At the optB88-vdW//r2SCAN+rVV10 level, the reaction C4H10O3P* + H2 → BuPO3H2 + H* at a full inhibitor layer of butylphosphonic acid (bound by BuPO3H2 → PC4H10O3* + ½ H2; 5.7 per nm²) on clean Ru(0001) (surface cell area 1.57 nm²) (remark: r2SCAN+rVV10 missed its lab check on layers' densities and losses; includes a rearrangement of the surface) shows a transition-state energy relative to the adsorbed state of 0.98 eV.
According to r2SCAN meta-GGA, an O atom (bonded to 1 Ga and 3 Zn; 2.89 Å from the defect) at an O vacancy (charge +2; the missing O was bonded to 2 Ga and 1 Zn; nearest metals Zn at 2.0 Å, Ga at 2.2 Å, Ga at 2.3 Å, Ga at 2.5 Å and Ga at 3.3 Å) in amorphous 2:1:1 indium-gallium-zinc oxide (remark: such values missed their lab check; a learned potential made the glass) has a ¹⁷O quadrupole coupling C_Q (eQV_zz/h) of -2.78 MHz and an electric field gradient asymmetry parameter of 0.26.
According to LAK on r2SCAN geometries, a Ga atom (bonded to 5 O; 3.60 Å from the defect) at interstitial H (charge -1; as H on metal; nearest metals Ga at 1.6 Å, Ga at 2.4 Å, Ga at 2.9 Å, Ga at 3.0 Å and Zn at 3.1 Å) in non-crystalline Ga-Zn oxide of metal composition Ga:Zn = 5:1 (remark: such values missed their lab check; a learned potential made the glass; usually not the lowest form at this charge) has a ⁷¹Ga quadrupole coupling constant (C_Q) of 13.2 MHz.
At the B2GP-PLYP-D3(BJ)//ωB97X-D3(BJ) level, MoF5(NCO)(g) dissociating to MoF5(g) and NCO(g) (remark: not checked against measurements) shows a bond dissociation energy at 0 K of 2.72 eV.
According to rev-vdW-DF2//r2SCAN+rVV10, an inhibitor layer of pyrrole (bound by pyrrole + OH* → C4H4N* + H2O) on a-SiO2 with a surface OH coverage of 4.1 per nm² (surface cell area 1.45 nm²) (remark: r2SCAN+rVV10 missed its lab check on layers' densities and losses; one patch of a glass that a learned potential made; the full layer is unfavourable at 200 °C and 100 Pa; the slab has a lower form; this layer may not form) has a saturation coverage θ_sat (filled until no sites remain or further molecules gain over 0.6 eV less than the first) of 2.8 molecules per nm².
According to optB88-vdW//rev-vdW-DF2, the reaction AlH3(N(CH3)3)* → AlH2(N(CH3)3)* + H* on Co(0001) (remark: the same calculation in rev-vdW-DF2 missed its lab check; it probably has a faster way to split) has an intrinsic activation energy of the surface step, from the adsorbed reactant of 0.06 eV and an ETS − E(gas-phase reactant) of -2.69 eV.
At the DFT (PBEsol) level, H at the Σ11 (113)[1-10] symmetric tilt grain boundary in fcc Ir (one solute atom per 0.86 nm²) (remark: only its sign in r2SCAN was checked against measurements) shows a Rice-Wang strengthening energy per solute atom (positive = strengthening, negative = embrittling), solute left at its as-cleaved site of -1.22 eV.
At the B2GP-PLYP-D3(BJ)//ωB97X-D3(BJ) level, the gas-phase dissociative ionization e⁻ + AlF2Br → AlF2⁺ + Br + 2 e⁻ (remark: not checked against measurements) shows a thermochemical onset at 0 K of 12.89 eV.